Calculated properties

In<sub>4</sub>BaSb<sub>2</sub> (C2/m) / r2SCAN / density of states within about 0.4 eV of the Fermi energy 0.290 states/eV per atom
Ni<sub>2</sub>InBiO<sub>6</sub> (R3) / AM05+U (remark: doubtful: the cells may be in different spin or electronic states, so their differences needn't come from the stated change) / density of states within about 0.4 eV of the Fermi energy 0.395 states/eV per atom
Sc<sub>5</sub>AsSe<sub>4</sub> (Immm), neutral selenium monovacancy (V<sub>Se</sub>) (site 1 of 2), 30-atom cell / r2SCAN / density of states within about 0.4 eV of the Fermi energy 0.560 states/eV per atom
GaIr<sub>7</sub> (Fm-3m), aluminum dopant on a gallium site (Al<sub>Ga</sub>), 1 in 4 / PBEsol / density of states within about 0.4 eV of the Fermi energy 0.839 states/eV per atom
AlPd<sub>4</sub>Ca<sub>2</sub>Ge<sub>3</sub> (P-4m2), neutral palladium self-interstitial (Pd<sub>i</sub>), 30-atom cell / r2SCAN-L / density of states within about 0.4 eV of the Fermi energy 0.472 states/eV per atom
RbO<sub>8</sub> (P4/mmm), neutral rubidium monovacancy (V<sub>Rb</sub>), 36-atom cell / LDA / density of states within about 0.4 eV of the Fermi energy 0.367 states/eV per atom
ZnAu<sub>4</sub>Ba<sub>2</sub>Ge<sub>3</sub> (P-4m2) / r2SCAN+SOC / density of states within about 0.4 eV of the Fermi energy 0.410 states/eV per atom
Zr2RuGa3 (P63/mmc), neutral Ru vacancy, 36-atom cell / r2SCAN+SOC / density of states within about 0.4 eV of the Fermi energy 0.685 states/eV per atom
Ta3VCr7Al (P3m1), neutral Cr vacancy (site 1 of 3), 36-atom cell / PBEsol / density of states within about 0.4 eV of the Fermi energy 0.862 states/eV per atom
V (Im-3m), Pt substituting for V, 3.12% Pt / PBEsol / density of states within about 0.4 eV of the Fermi energy 1.448 states/eV per atom
PuSrO<sub>4</sub> (R-3m), sulfur dopant on an oxygen site (S<sub>O</sub>) (4-fold site), 1 in 16 / HSE06 (remark: doubtful: the cells may be in different spin or electronic states, so their differences needn't come from the stated change) / density of states within about 0.4 eV of the Fermi energy 0.113 states/eV per atom / DOS spin polarization near E<sub>F</sub> 98.19 % / maximum site-projected spin moment 2.843 μ_B
MoBiO4 (Pnc2) / LDA / density of states within about 0.4 eV of the Fermi energy 0.417 states/eV per atom / DOS spin polarization near E<sub>F</sub> 17.74 % / maximum site-projected spin moment 0.705 μ_B
Y<sub>3</sub>N<sub>2</sub> (R-3m), neutral carbon interstitial (C<sub>i</sub>), 35-atom cell / r2SCAN+SOC / density of states within about 0.4 eV of the Fermi energy 0.490 states/eV per atom
WCr<sub>2</sub>MnO<sub>8</sub> (Cmmm), neutral chromium monovacancy (V<sub>Cr</sub>), 24-atom cell / r2SCAN (remark: not the ground state) / density of states within about 0.4 eV of the Fermi energy 0.202 states/eV per atom / DOS spin polarization near E<sub>F</sub> 98.67 % / M<sub>tot</sub> per cell 12 μ_B / maximum site-projected spin moment 2.759 μ_B
Bi<sub>2</sub>SnIn<sub>9</sub> (P4/mmm), neutral indium monovacancy (V<sub>In</sub>) (site 2 of 4), 24-atom cell / PBEsol / density of states within about 0.4 eV of the Fermi energy 0.522 states/eV per atom
Au<sub>3</sub>Pd<sub>12</sub>Sb (P4/mmm), neutral gold monovacancy (V<sub>Au</sub>) (site 1 of 2), 32-atom cell / r2SCAN+D3(BJ)-ATM / density of states within about 0.4 eV of the Fermi energy 0.965 states/eV per atom